Computed values

r2SCAN meta-GGA gives the strontium manganese silicide SrMn2Si2 in I4/mmm an electric field gradient Vzz at Sr of -0.71 ×10²¹ V/m², an asymmetry parameter of the electric field gradient at Sr of 0.00, a magnitude of e²qQ/h at the Sr site of 5.22 MHz, a frequency of the uppermost Sr NQR line of 0.870 MHz, an electric field gradient Vzz at Mn of 1.02 ×10²¹ V/m² and an asymmetry parameter of the electric field gradient at Mn of 0.00.

r2SCAN+rVV10 gives Ba2CN2BrCl in Cm an electric field gradient Vzz at Cl of 0.38 ×10²¹ V/m², an asymmetry parameter of the electric field gradient at Cl of 0.71, a magnitude of e²qQ/h at the Cl site of 0.756 MHz and a frequency of the uppermost Cl NQR line of 0.408 MHz.

r2SCAN meta-GGA predicts that the barium zirconium vanadium oxide BaZrV2O8 in C2/m has an electric field gradient Vzz at Ba of -13.4 ×10²¹ V/m², an asymmetry parameter of the electric field gradient at Ba of 0.28, a magnitude of e²qQ/h at the Ba site of 76.6 MHz, a frequency of the uppermost Ba NQR line of 38.8 MHz, an electric field gradient Vzz at Zr of -4.87 ×10²¹ V/m² and an asymmetry parameter of the electric field gradient at Zr of 0.75.

r2SCAN meta-GGA gives CuYSrSe2S in Cmcm an electric field gradient Vzz at Cu of -0.27 ×10²¹ V/m², an asymmetry parameter of the electric field gradient at Cu of 0.26, a magnitude of e²qQ/h at the Cu site of 1.41 MHz, a frequency of the uppermost Cu NQR line of 0.714 MHz, an electric field gradient Vzz at Se of 8.88 ×10²¹ V/m² and an asymmetry parameter of the electric field gradient at Se of 0.18.

r2SCAN meta-GGA gives the scandium ruthenium silicide ScRu2Si2 in Pbcm an electric field gradient Vzz at Sc of 1.58 ×10²¹ V/m², an asymmetry parameter of the electric field gradient at Sc of 0.06, a magnitude of e²qQ/h at the Sc site of 8.41 MHz and a frequency of the uppermost Sc NQR line of 1.80 MHz.

r2SCAN meta-GGA gives the copper zinc silicide Cu15Zn4Si in P4/mmm an electric field gradient Vzz at Si of -0.07 ×10²¹ V/m² and an asymmetry parameter of the electric field gradient at Si of 0.00.

r2SCAN meta-GGA predicts that K2AlF5·H2O in Cmcm has an electric field gradient Vzz at H of 3.73 ×10²¹ V/m², an asymmetry parameter of the electric field gradient at H of 0.11, a magnitude of e²qQ/h at the H site of 0.258 MHz and a frequency of the uppermost H NQR line of 0.200 MHz.

r2SCAN meta-GGA gives the calcium tungsten boride CaWB3 in P2_1/m an electric field gradient Vzz at Ca of -2.81 ×10²¹ V/m², an asymmetry parameter of the electric field gradient at Ca of 0.09, a magnitude of e²qQ/h at the Ca site of 2.77 MHz, a frequency of the uppermost Ca NQR line of 0.593 MHz, an electric field gradient Vzz at W of -13.5 ×10²¹ V/m² and an asymmetry parameter of the electric field gradient at W of 0.92.

r2SCAN+rVV10 gives cubic molybdenum hexafluoride an electric field gradient Vzz at Mo of 0.00 ×10²¹ V/m², an electric field gradient Vzz at F of 3.70 ×10²¹ V/m² and an asymmetry parameter of the electric field gradient at F of 0.00.

r2SCAN meta-GGA predicts that Zr4Ir intermetallic in I4/m has an electric field gradient Vzz at Zr of 4.67 ×10²¹ V/m², an asymmetry parameter of the electric field gradient at Zr of 0.03, a magnitude of e²qQ/h at the Zr site of 19.9 MHz and a frequency of the uppermost Zr NQR line of 5.96 MHz.

r2SCAN meta-GGA gives the potassium iron hydride K3Fe2H9 in P6_3/mmc an electric field gradient Vzz at Fe of 4.98 ×10²¹ V/m² and an asymmetry parameter of the electric field gradient at Fe of 0.86.

r2SCAN meta-GGA predicts that the silver nickel vanadium selenide AgNi2VSe4 in P-42m has an electric field gradient Vzz at Ag of -5.88 ×10²¹ V/m², an asymmetry parameter of the electric field gradient at Ag of 0.00, an electric field gradient Vzz at Ni of -7.27 ×10²¹ V/m², an asymmetry parameter of the electric field gradient at Ni of 0.21, a magnitude of e²qQ/h at the Ni site of 28.5 MHz and a frequency of the uppermost Ni NQR line of 14.3 MHz.